Calculated properties

When Li4SiGeS6 in #1 is calculated with PET-OMat-S (machine-learned potential), the V/N is 20.3 A^3/atom.
When In3Al2P4As in R3m is calculated with DFT-r2SCAN, the V/N is 24.0 A^3/atom.